DFT results

* K5 N16 Nb8 Rb3 in P-1, No. 2, Zr replacing Nb: the study of a defect (r²SCAN, along one configuration coordinate) Huang-Rhys factor of the defect 2.9
* I5 N4 Na1 Sr8 in P-3m1, No. 164, Te replacing I: the study of a defect (r²SCAN+rVV10, along one configuration coordinate) Huang-Rhys factor of the defect 10.2